Simulation summary

Calculations on O_i near the a-Al2O3/a-InGa3Zn2O8 interface (0.9 Å into the amorphous InGa3Zn2O8 from interface 2, bonded to 1 Al + 1 In + 1 O at charge +2, bonded to 1 Ga + 1 In + 1 Zn at charge -2) with HSE06 (remark: one site in one model) yield a net spin moment (charge state +2) of 0.00 μB, a length of the O atom's shortest bond, to O (charge state +2) of 1.511 Å and an intrinsic atomic orbital (IAO) charge of the O atom (charge state +2) of -0.47 e.
With HSE06, we obtain for amorphous indium zinc oxide (In:Zn = 1:3 in atomic ratio) with interstitial oxygen (at a site where it rests at charge 0 as a peroxide ion, with O bonded to Zn at 2.00 Å, Zn at 2.08 Å, Zn at 2.22 Å, and O bonded to Zn at 2.04 Å, In at 2.13 Å, Zn at 2.13 Å) (remark: a learned potential made the glass; not checked against measurements, and a related check on crystals missed; a single hole may be bound too weakly; one site in one model; a lower form of another sort isn't counted) an effective correlation energy U of -0.48 eV.
With ωB97M-V//ωB97X-D3(BJ), we obtain for the gas-phase dissociation AgCl(CNMe)⁺ → Ag(CNMe)⁺ + Cl (CNMe: methyl isocyanide) (remark: not checked against measurements) a dissociation energy at 0 K of 0.78 eV.
With harmonic transition-state theory on r²SCAN+rVV10//rev-vdW-DF2, we obtain for the reaction Ru(CH2CHCHCH2)(PhEt)* + O* → Ru(CH2CHCHCH)(PhEt)* + OH* on Ru(0001) (PhEt: ethylbenzene) (remark: the same calculation in rev-vdW-DF2 missed its lab check on barriers) a log10 of the forward rate constant in s⁻¹ (200 °C, per site at unit coverages) of -2.5, a log10 of the forward rate constant in s⁻¹ (300 °C, per site at unit coverages) of 0.2, a log10 of the forward rate constant in s⁻¹ (400 °C, per site at unit coverages) of 2.0 and a log10 of the backward rate constant in s⁻¹ (300 °C, per site at unit coverages) of -0.9.
With r²SCAN-D4//ωB97X-D3(BJ), we obtain for the gas-phase dissociative electron attachment e⁻ + InCl(NMe2)2 → InCl(NMe2)⁻ + NMe2 (remark: not checked against measurements) a thermochemical threshold energy at 0 K of -0.57 eV.
Calculations on gaseous Mo(CO)(N2) (name: carbonyl(dinitrogen)molybdenum) with binary-encounter-Bethe (BEB) theory on Hartree-Fock orbitals with an ωB97M-V threshold (remark: not checked against measurements; Hartree-Fock's electronic state may differ from DFT's; a ground state's spin is unsure) yield a total electron-impact ionization cross section at 8 eV of 0.262 Å², a total electron-impact ionization cross section at 10 eV of 0.834 Å², a total electron-impact ionization cross section at 12 eV of 1.68 Å², a total electron-impact ionization cross section at 15 eV of 2.82 Å², a total electron-impact ionization cross section at 20 eV of 4.75 Å² and a total electron-impact ionization cross section at 30 eV of 7.81 Å².
With PBEsol, we obtain for the band of the antisymmetric deformation of CH3 bonded to Si (4 modes per cell) at the reacting site after the step O-H* + SiMe2(NMe2)2 → O-SiMe2(NMe2)* + HNMe2 on hydroxylated (-111) face of monoclinic-phase HfO2 with singly coordinated OH at 2.3 nm⁻² and bridging OH at 2.3 nm⁻² (1.3 nm² supercell) (remark: not checked against measurements; the product may have lower forms; rough, from few k-points) an infrared intensity (per cell, summed over both in-plane directions) of 17 km/mol.
Calculations on O on As's site next to a vacancy of Ga in zinc-blende GaAs (F-43m) (charge 0, spin 1, about Cs symmetry) with DD-PBE0 on HSE06 geometries yield a net spin on all the As atoms of 1.66 electrons, a net spin on all the Ga atoms of 0.34 electrons and a net spin on all the O atoms of 0.01 electrons.
With r²SCAN+rVV10//rev-vdW-DF2, we obtain for AlHF* ⟶ AlF* + H* at the Al-terminated (110) facet of γ-phase TiAl (remark: the same calculation in rev-vdW-DF2 missed its lab check; no saddle was found on the path; the slab's lower magnetic state isn't used) an energy of the proposed path's top above the adsorbed reactant of 0.21 eV.
With PBEsol + spin-orbit coupling + Landauer transport, we obtain for the Cu(111)–Ir(111) junction of two fcc metals (most stable of 3 small trial structures, stack order bottom-up, domain matching of 13:12 surface cells, strains within 1.7%, 16° in-plane rotation between close-packed directions, random site exchange of ~25% of atoms between the two interfacial planes) (remark: the same calculation in r2SCAN missed its lab check on sharp joins of pure metals; the mixing is imposed, and needn't be stable) a specific resistance of 0.686 fΩ m², a mean electron reflection probability (incident from the lower Cu) of 35.8 %, a mean electron reflection probability (incident from the upper Ir) of 62.0 % and a Landauer conductance per area of 0.7124 ×10¹⁵ S/m².
Calculations on a self-supporting film (orientation (110), thickness 0.75 nm) of titanium(III) nitride (Fm-3m, #225) (5 ML, T = 300 K, I ∥ [1-10], atomic-sphere projection) with r2SCAN yield a share of the ballistic conductance (layer 1 from the top, Ti/N) of 27.7 %, a share of the ballistic conductance (layer 2 from the top, Ti/N) of 15.1 % and a share of the ballistic conductance (layer 3 from the top, Ti/N) of 14.4 %.
Calculations on Ga on Al's site in AlSb (F-43m) (neutral, 1e20 defects/cm³) with PBEsol (partly with r²SCAN force constants) + T-matrix and Boltzmann transport (remark: the same calculation in r2SCAN missed its lab check) yield a lattice thermal conductivity at 300 K (free paths limited by boundaries to 20 nm) of 4.68 W/(m K), a lattice thermal conductivity at 300 K (free paths limited by boundaries to 100 nm) of 10.6 W/(m K) and a lattice thermal conductivity at 300 K (free paths limited by boundaries to 1000 nm) of 21.3 W/(m K).
With PBE0-D3(BJ), we obtain for the gas-phase reaction Hf(NMe2)4 + H2S → Hf(NMe2)3(SH) + HNMe2 (remark: not checked against measurements) a reaction enthalpy at 298 K of -45.2 kJ/mol and a reaction entropy at 298 K and 1 bar of 19 J/(mol K).
With RPBE//rev-vdW-DF2, we obtain for the reaction 13/4 IrSi(s) + [IrCl3]2(g) → 7/4 Ir3Si(s) + 3/2 SiCl4(g) (remark: this method missed its lab check, putting depositions too far uphill) an electronic reaction energy of -6.01 eV, a reaction free energy with each gas at 1 bar (200 °C) of -6.16 eV, a reaction free energy with each gas at 1 bar (300 °C) of -6.19 eV and a reaction free energy with each gas at 1 bar (400 °C) of -6.21 eV.
Calculations on nitrogen substituting for oxygen in amorphous indium gallium zinc oxide (In:Ga:Zn = 3:2:1) (O site with d(O–Ga) = 1.88 Å, d(O–Zn) = 1.98 Å and d(O–In) = 2.36, 2.58 Å in the defect-free cell, εF at CBM, μ = ½E(N2) and ½E(O2)) with HSE06 (remark: a learned potential made the glass; not checked against measurements, and a related check on crystals missed; a single hole may be bound too weakly; one site in one model) yield a formation energy (charge 0) of 4.42 eV.
With PBE0-D3(BJ)//ωB97X-D3(BJ), we obtain for dissociative ionization of gaseous Ti(SiH3)Cl3 to TiCl3⁺ + SiH3 + 2e⁻ by electron impact (remark: not checked against measurements) a thermochemical threshold energy at 0 K of 10.59 eV.
With harmonic transition-state theory on rev-vdW-DF2, we obtain for loss of the cyclo-C(CHCH3)CHCHCHCH ligand from Ir(cyclo-C(CHCH3)CHCHCHCH)(CO)2* to the Ir(111) surface, leaving Ir(CO)2* (remark: this method missed its lab check on barriers) a log10 of the forward rate constant in s⁻¹ (200 °C) of 6.6, a log10 of the forward rate constant in s⁻¹ (300 °C) of 7.7, a log10 of the forward rate constant in s⁻¹ (400 °C) of 8.5 and a log10 of the backward rate constant in s⁻¹ (300 °C, per site at unit coverages) of 5.6.
Calculations on a neutral K atom interacting with a neutral Zr atom in vacuum (positive sign corresponds to δ+ on Zr, lowest electronic state obtained) with scalar-relativistic r²SCAN yield a dipole moment (2 Å apart) of -3.10 D, a dipole moment (2.2 Å apart) of -4.00 D, a dipole moment (2.4 Å apart) of -4.68 D, a dipole moment (2.6 Å apart) of -5.10 D and a dipole moment (2.8 Å apart) of -5.24 D.
Calculations on O-atom loss on electron ionization of gaseous ReOF4 (products: ReF4⁺ + O + 2 e⁻) with PBE0-D3(BJ)//ωB97X-D3(BJ) (remark: not checked against measurements) yield a thermochemical threshold energy at 0 K of 15.85 eV.
With PBEsol, we obtain for wz-AlN:Mg,Ti with 12.5% Mg and 12.5% Ti as percentages of all cation sites (fully relaxed, one Al36Mg6Ti6N48 SQS, lowest unconstrained polarization switching pathway found for 48 f.u.) (remark: not checked against measurements) a switching barrier of 67.4 meV per formula unit.
With ωB97X-D3(BJ), we obtain for gaseous SnCl3Br⁻ (doublet, anion of: bromotrichlorotin) a highest Hirshfeld spin population on one Cl atom of 0.20 and a Hirshfeld spin population on the Br atom of 0.27.
Calculations on polar orthorhombic ZrO2 (space group 29) with cation-site Ca at 3.12% and compensating O vacancies on 1.56% of the O sublattice (film orientation (111), biaxial strain 0%, one Zr31CaO63 SQS, switching path: uniform, via tetragonal) with PBEsol (remark: not checked against measurements) yield a switching barrier of 31.8 meV per formula unit, an energy of the reversed state relative to the start, with the dopants left in place of 12.9 meV per formula unit and a spontaneous polarization (half the charge switched along c) of 49.4 μC/cm².
With r²SCAN-D4//ωB97X-D3(BJ), we obtain for gaseous EtSH (name: ethanethiol) (remark: this method's mean absolute error is over its lab check's limit) a vertical ionization energy of 9.09 eV.
Calculations on the gas-phase reaction [InH2(OiPr)]2 → 2 InH2(OiPr) with ωB97M-V//PBE0-D3(BJ) (remark: not checked against measurements) yield a dissociation enthalpy at 298 K of 217.1 kJ/mol, a Gibbs energy of reaction at 298 K and 1 bar of 154 kJ/mol, a Gibbs energy of reaction at 500 K and 1 bar of 109 kJ/mol and a Gibbs energy of reaction at 700 K and 1 bar of 64 kJ/mol.